Computed values

| compound | space group | system | functional | remark | total spin magnetic moment of the cell [μB] | highest spin moment of any atom [μB] |
|---|---|---|---|---|---|---|
| CdAt2 | #166 | neutral At-on-Cd antisite defect (site 1 of 2), 24-atom supercell | HLE17 | doubtful: the moment doesn't fit the electron count, so bands are partly filled on this k-mesh | 1.474 | 0.504 |
| Be2H4BNO3F2 | #146 | Si on the B site, substituted fraction x = 1/4 | r2SCAN+D3(BJ) | - | 1 | 0.132 |
| calcium wolframate | #88 | Zr on the Ca site, with 25% zirconium | r2SCAN | doubtful: the moment doesn't fit the electron count, so bands are partly filled on this k-mesh | 1.259 | 0.469 |
| Ba2CdSe2F2 | P-4m2 | neutral Ba vacancy, 28-atom cell | r2SCAN | doubtful | 0.418 | 0.073 |